Within transition-state theory on optB88-vdW//r2SCAN+rVV10, the reaction [C2H3O2]* + Ru(chd)(CO)3 → [C2H3O2]Ru(chd)(CO)2* + CO (Ru(chd)(CO)3 = tricarbonyl(1,3-cyclohexadiene)ruthenium) at a full inhibitor layer of acetic acid (bound by AcOH + OH* → C2H3O2* + H2O; 3.4 per nm²), less one molecule per cell, on OH-terminated amorphous SiO2 (4.1 OH nm⁻²) (10 Pa gas pressure, 1.45 nm² cell) (remark: not checked against measurements; from a constrained structure, not a true saddle; one patch of a glass that a learned potential made; the slab has a lower form; with estimated vibrations) is found to have a lg(r_net / s⁻¹) per site, competing pathways excluded, T = 150 °C of -10.9, a lg(r_net / s⁻¹) per site, competing pathways excluded, T = 250 °C of -8.8 and a lg(r_net / s⁻¹) per site, competing pathways excluded, T = 350 °C of -7.4.

The reaction N-H* + Hf(NEtMe)4 → N-Hf(NEtMe)3* + HNEtMe (Hf(NEtMe)4 = tetrakis(ethylmethylamido)hafnium) at a full inhibitor layer of acetic acid (bound by AcOH + NH2* → C2H3O2* + NH3; 4.3 per nm²) on a-Si3N4 with 4.3 NH2/nm² and 4.3 NH/nm² (10 Pa gas pressure, 1.16 nm² cell) was studied in transition-state theory on rev-vdW-DF2//r2SCAN+rVV10 (remark: not checked against measurements; crowded by its periodic images; its edge-sharing tetrahedra may be unusually reactive; one patch of a glass that a learned potential made; the slab has a lower form; with estimated vibrations), where its lg(r_net / s⁻¹) per site, competing pathways excluded, T = 150 °C equals -22.5, its lg(r_net / s⁻¹) per site, competing pathways excluded, T = 250 °C equals -19.5 and its lg(r_net / s⁻¹) per site, competing pathways excluded, T = 350 °C equals -17.5.